DFT results

Compound; Symmetry; Case; Theory; Remark; Result
one adsorbed W atom on a (110)-oriented Mo substrate compressed by 3% along both in-plane directions; -; -; transition-state theory on r2SCAN+rVV10; not checked against measurements; "rate per path of hopping in the easiest direction (25 °C) 2.2 s⁻¹; rate per path of hopping in the easiest direction (100 °C) 540 s⁻¹; rate per path of hopping in the easiest direction (250 °C) 290000 s⁻¹; rate per path of hopping in the easiest direction (400 °C) 9.2e+06 s⁻¹"
copper (Cu); Fm-3m; pair of substitutional Mn and Cl atoms on the Cu sublattice, 108-site supercell, 4.99 Å apart, on lattice sites 5.05 Å apart, sharing 1 host neighbour; r2SCAN; -; "change in the relaxation volume on pairing -0.1 Å³; largest displacement of a host atom 0.10 Å; Bader charge of Mn 0.73 e; shortest Mn-Cu distance 2.49 Å; displacement of Mn off the lattice site 0.02 Å; Bader charge of Cl -0.61 e"
complexation equilibrium [Fe(H2O)6]²⁺ + I⁻ ⇌ [FeI(H2O)5]⁺ + H2O in water; -; -; ωB97M-V/C-PCM//B3LYP-D4 with no outer waters; the same calculation in ωB97M-V/SMD missed its lab check; log10 of the binding constant at 25 °C 2.8
low-cristobalite SiO2(101) (single-silanol coverage: 4.9 nm⁻²); -; "band of the bend of OH bonded to Si (mixed with the Si-O stretch of OH bonded to Si; motion of the slab's own bonds; the higher in wavenumber of 2 such; one mode per cell) at the reacting site before the step O-MoCl4* + BEt3 → O-MoEtCl3* + BEt2Cl (earlier: MoCl5 binds at O-H and loses Cl as HCl), 1.6 nm² cell"; r2SCAN+rVV10; such values missed their lab check in r2SCAN+rVV10; harmonic wavenumber 987 cm-1
wurtzite aluminum nitride; P6_3mc; complex formed by a calcium-for-aluminum substitution and a zirconium-for-aluminum substitution (Ca_Al–Zr_Al), charge -1, spin 1/2, about Cs symmetry, nucleus: Ca with 4 N at 2.19 to 2.26 Å, part of the defect, 3.23 Å from the atom with the most spin; r2SCAN on HSE06 geometries; the isotropic part lacks core polarization; "isotropic ⁴³Ca hyperfine coupling a 1.37 MHz; axial ⁴³Ca hyperfine coupling b (A∥ = a + 2b) -0.69 MHz"
otherwise clean InN(10-10); -; "reaction CH3* → CH2* + H* (decomposition of an adsorbed fragment; the group's H moves to a surface N atom that is three or more bonds from its site, and its C atom bonds to a surface In atom that is two bonds from its site) at two bonded surface atoms (In-CH3 and N-H), 1.61 nm² cell"; HSE06-D3(BJ)//r2SCAN+rVV10; "r2SCAN+rVV10 missed its lab check on barriers; its electronic state is in doubt; the path was followed in a higher electronic state"; "activation barrier 1.40 eV; reverse barrier 1.17 eV"
a-InGaZnO4 (cooling rate 3 K/ps); -; "H atom (neighbours Zn at 1.66 Å (which has 3 O), In at 2.12 Å (4 O); nearest O at 2.50 and 2.57 Å) at an O vacancy holding one H (charge -1; as H on metal; the missing O was bonded to 2 In and 2 Zn; nearest metals In at 1.7 Å, Zn at 1.9 Å, In at 2.1 Å, Zn at 2.4 Å and Ga at 3.4 Å)"; HSE06 on r2SCAN geometries; "such values missed their lab check, which had only other elements; a learned potential made the glass; it may ionize in a larger cell; metals trap two of the electrons, and in HSE06 such forms are almost never as stable as charge +1"; "quadrupole coupling C_Q of ²H 0.059 MHz; field-gradient asymmetry η 0.11"
elementary step IrCl3* → IrCl2* + Cl* on Si-covered Ir(111) with 7.8 preadsorbed Si atoms per nm²; -; 1.03 nm² cell; rev-vdW-DF2; the surface itself rearranges; "Ir-Cl distance in the transition state (breaking bond) 2.89 Å; magnitude of the transition state's imaginary frequency (rigid slab) 102 cm-1; net Bader charge on the adsorbate in the transition state -2.07 e; zero-point correction to the forward barrier -0.01 eV"
In-Ga-Zn oxide (amorphous, 5:1:6 metal atomic ratio); -; In atom (bonded to 5 O at 2.07 to 2.23 Å), defect-free, quenched sample 6; r2SCAN with semicore states; "such values missed their lab check, which had only other elements; a learned potential made the glass; the sign means little, as η is near 1"; quadrupole coupling C_Q of ¹¹⁵In 318 MHz
the transition state of the gas-phase protolysis Sn(CH3)4 + N2H4 → Sn(NH2NH)(CH3)3 + CH4; -; singlet path; ωB97X-D3(BJ); -; "Sn-C distance (breaking bond) 2.70 Å; Sn-C Mayer bond order (breaking bond) 0.45; H-N distance (breaking bond) 1.17 Å; H-N Mayer bond order (breaking bond) 0.57; Sn-N distance (forming bond) 2.19 Å; Sn-N Mayer bond order (forming bond) 0.57"
a Si vacancy with N in place of C beside it near the interface of nitrided SiO2 on the polar faces of 4H-SiC; -; 3.2 Å into the 4H-SiC from interface 1, the Si face, (0001), of 4H-SiC against nitrided SiO2; HSE06; one site in one model; net spin moment (charge state -3) 0.00 μB
ordered inverse spinel zinc orthostannate; P4_122; silver interstitial (Ag_i); DD-RSH-CAM; "a lower state may be missing; this method missed its lab check"; lowest stable charge 0.00 e
monoclinic gallium(III) oxide; -; complex formed by a hafnium-for-gallium substitution and an oxygen interstitial (Hf_Ga–O_i), charge 0, spin 1/2, on the Ga site with 6 O at a mean 2.00 Å, about C1 symmetry, nucleus: O with 2 Ga at 1.86 to 1.92 Å, 1 Hf at 2.05 Å and 1 O at 2.05 Å, 2.05 Å from the atom with the most spin; HSE06; this charge is never the stable one; "principal ¹⁷O hyperfine value (smallest in size) -5.59 MHz; principal ¹⁷O hyperfine value (middle in size) -6.07 MHz; principal ¹⁷O hyperfine value (largest in size) -145 MHz; core-polarization part of the isotropic ¹⁷O hyperfine coupling 39.6 MHz"
outward diffusion of B at the N-terminated ε-TaN(10-11) surface; -; 1.2 B atoms/nm², from its most stable site up to 2.15 Å deep to that on the surface; BEEF-vdW on rescaled rev-vdW-DF2 geometries; "not checked against measurements; metastable, as a structure with a displaced host atom lies over 1 eV lower; a lower route may have been missed; the saddle leads to a state with a displaced host atom; not the effective barrier, as the route passes a lower minimum that would trap the atom"; energy of the saddle point relative to the starting site (without zero-point energy) 0.66 eV
hydroxylated m-HfO2(-111) with 2.3 terminal and 2.3 bridging OH groups per nm²; -; reaction O-H* + VOCl3 → O-VOCl2* + HCl (first ligand exchange), 1.31 nm² cell; r2SCAN+rVV10; "the saddle covers only part of the step; the saddle may be that of another motion"; "H-Cl distance at the transition state (a bond that the reaction forms) 3.27 Å; V-O distance at the transition state (a bond that the reaction forms) 1.98 Å; O-H distance at the transition state (a bond that the reaction breaks) 0.97 Å; V-Cl distance at the transition state (a bond that the reaction breaks) 2.23 Å; lower bound on the transition state's imaginary frequency 24 cm-1"
aqueous-phase ligand substitution ([Cu(H2O)4]⁺ + C6H18N4 → [Cu(C6H18N4)]⁺ + 4 H2O); -; ligand, in any protonation state: triethylenetetramine; r2SCAN-D4/SMD//B3LYP-D4 with 12 explicit outer waters; "the same calculation in ωB97M-V/SMD missed its lab check; the method's mean absolute error on like measurements is 2.9 log units"; log10 of the binding constant at 25 °C 16.4
Ni_Si defect 2.6 Å beneath the Si/Ti-terminated (0001) surface of Ti5Si3; -; -; r2SCAN+rVV10 on rescaled rev-vdW-DF2 geometries; "the same calculation in rev-vdW-DF2 missed its lab check on pure metals; the slab may have a lower magnetic state"; "substitution energy (Ni taken from ferromagnetic solid Ni, Si returned to solid Si) 1.44 eV; segregation energy (from the like site 5.1 Å deep, negative if this site is favored) -0.33 eV"
reconstructed F-terminated a-Al2O3 surface; -; recoil ejection of F from the surface, kick along the outward normal to the F atom, which has 2 F-Al bonds to the surface and lies 1.58 Å below the highest atom, 1.11 nm² cell at 0 K, one trajectory after a recoil of 9.44 eV; r2SCAN molecular dynamics; a learned potential made the glass; force pulling the F back (at 60.2 fs) 0.45 eV/Å
Mo(110)/wz-Al0.67Sc0.33N(0001)/Mo(110) heterostructure under short-circuit conditions; -; 8 cation planes thick, ordered alloy with zigzag chains of the rarer cation, bcc Mo strained to fit the film, abrupt single-domain model, with Hf in place of all the outermost cations at its top interface; LDA on r2SCAN+rVV10 geometries; "not checked against measurements; such voltages were far off in lab checks, mostly with the wrong sign"; built-in voltage (top electron barrier minus bottom, at zero displacement field) -0.15 V
carbon (C); Fd-3m; tin–vacancy pair (Sn_C–V_C), charge +1, spin 1/2, about C2h symmetry, nucleus: C with 4 C at 1.51 to 1.55 Å, 1.51 Å from the atom with the most spin, mean of 2 alike; HSE06; -; "isotropic ¹³C hyperfine coupling a -8.93 MHz; axial ¹³C hyperfine coupling b (A∥ = a + 2b) 0.76 MHz; net spin on the atom (in its Voronoi cell) -0.001 electrons; net s spin on the atom (in its PAW sphere) -0.001 electrons; net p spin on the atom (in its PAW sphere) -0.004 electrons"
B20 ruthenium monosilicide; -; gold interstitial (Au_i), with the pure elements as reservoirs; rev-vdW-DF2 with HSE06 band edges; "an unsure finite-size correction; a lower state may be missing; not checked against measurements"; "formation energy with Fermi level in mid gap 6.80 eV; most stable charge with Fermi level in mid gap 0.00 e"
gaseous Fe2(acac)3(hfac)2; -; from the crystal with space group P-1, 2 formula units per primitive cell, an ordered model of a disordered crystal; r2SCAN on an unrelaxed geometry taken from a crystal; -; "energy of the S = 7/2 state relative to the S = 9/2 state 79 kJ/mol; energy of the S = 3/2 state relative to the S = 9/2 state 186 kJ/mol; energy of the S = 5/2 state relative to the S = 9/2 state 188 kJ/mol; energy of the broken-symmetry S = 1/2 state relative to the S = 9/2 state 189.0 kJ/mol"
GeH(OH)2-SiH3 + HF2⁻ + NH4⁺ (aq), TS3 of Ge-Si cleavage, SiGe cluster model; -; "3 further explicit waters, etchant at 1 mol/L, its parts already together, associative path; at this point: 2 H transfers"; ωB97M-V/SMD//B3LYP-D4; -; "intrinsic atomic orbital charge on the central Ge 1.53 e; intrinsic atomic orbital charge on the leaving Si -0.10 e"
Ca-doped InP (F-43m, 3.1×10²⁰ cm⁻³, 1.56% of In sites substituted); -; periodic array of neutral dopants, at the undoped r2SCAN+rVV10 lattice; r2SCAN; not checked against measurements; change from spin-orbit coupling in the Fermi level's depth in the band (undoped host with as many holes in rigid bands) 0.025 eV
amorphous In-Zn oxide (In:Zn = 1:1); -; "In atom (bonded to 6 O; 3.95 Å from the defect) at interstitial H (charge -1; as a hydroxyl; nearest metals In at 2.6 Å, Zn at 2.6 Å, In at 2.6 Å, In at 2.9 Å and Zn at 2.9 Å)"; r2SCAN; "not checked against measurements; a learned potential made the glass; metals trap two of the electrons, and in HSE06 such forms are almost never as stable as charge +1; includes a lasting rearrangement of the glass; without the cell's charged background, about 0.2 eV higher per unit of positive charge; with the core hole its sign may differ"; "initial-state In 1s binding-energy shift (relative to its element's mean in the defect-free film) -0.16 eV; initial-state In 1s binding-energy shift (relative to the same atom without the defect) 0.16 eV"
rutile tin dioxide; -; interstitial vanadium diffusion, path: the lowest for long-range travel along one line, charge +4; r2SCAN; "the supercell may bias an open shell's anisotropy; not checked against measurements"; "lowest principal value of the saddle's elastic dipole less the ground state's orientation average (positive if it expands the crystal) 3.2 eV; middle principal value of the saddle's elastic dipole less the ground state's orientation average (positive if it expands the crystal) 4.3 eV; highest principal value of the saddle's elastic dipole less the ground state's orientation average (positive if it expands the crystal) 4.3 eV"
the reaction SiH2I2* → SiH2I* + I* on Si-terminated TaSi2(10-12) precovered with 9.2 Cl per nm²; -; 1.53 nm² cell; harmonic transition-state theory on rev-vdW-DF2; "this method missed its lab check on clean surfaces' barriers; the surface itself rearranges; the layer rearranges into a higher form than its reference, and a lower one may exist; the layer has a lower arrangement that the search missed; the barrier may be too high, as the path starts above the reactants' lowest state; counts from the reactant's rearranged layer; the top may be too high, as its layer is in a higher form than the reactant's; may include a further rebuilding of the surface; the layer is metastable; DFT didn't follow the whole path"; log10 of the backward rate constant in s⁻¹ (300 °C, per site at unit coverages) 0.1
amorphous Ni2Si; -; melt-quenched, begun with parallel moments; PBEsol; a learned potential made the glass; "typical distance from Si to the nearest Si 2.71 Å; typical distance from Si to the nearest Ni 2.23 Å; typical distance from Ni to the nearest Ni 2.44 Å"
CH adsorbates on η2-CuAl(001) with Al/Cu termination, b < c < a axis convention; -; 1.23 nm² cell; optB88-vdW//rev-vdW-DF2; "not checked against measurements; the surface itself rearranges"; "mean formation energy per adsorbate (5.7 per nm², against CH4(g) and H2(g)) 1.43 eV; mean formation energy per adsorbate (8.1 per nm², against CH4(g) and H2(g)) 1.53 eV; mean formation energy per adsorbate (9.7 per nm², against CH4(g) and H2(g)) 1.61 eV; mean formation energy per adsorbate (11.4 per nm², against CH4(g) and H2(g)) 1.95 eV"
anatase TiO2 with 1 In for Ti and 1 Cl for O in 16 formula units; -; lowest arrangement found, stress-free, space group Pm; r2SCAN+rVV10; not checked against measurements; "shortest lattice constant 3.767 Å; middle lattice constant 3.863 Å; longest lattice constant 9.639 Å; volume per formula unit 35.06 Å³; largest displacement from an ideal site 0.80 Å"
HBr on unterminated 4H-SiC(11-20); -; coverage 0.93 per nm², reacted: split into Br (on Si) and H (on C), 1 Br-H bond opened; RPBE-D3//r2SCAN+rVV10; "the same calculation in r2SCAN+rVV10 missed its lab check; other products may be lower"; reactive adsorption energy from the gas (negative if exothermic) -3.10 eV
polar o-phase (Pca21) Hf0.5Zr0.5O2 (111) layer between two grounded Rh (111) contacts; -; 6 cation planes thick, ordered alloy, fcc Rh strained to fit the film, abrupt single-domain model, polarization counted from cubic fluorite, with 1/2 O added for each outermost cation at its top interface, polarized toward the top interface, at the interface that the polarization points away from; r2SCAN+rVV10; not checked against measurements; "areal density of contacts from the film's Hf to the electrode's Rh 15.5 per nm²; shortest length of contacts from the film's Hf to the electrode's Rh 2.96 Å; mean length of contacts from the film's Hf to the electrode's Rh 3.40 Å"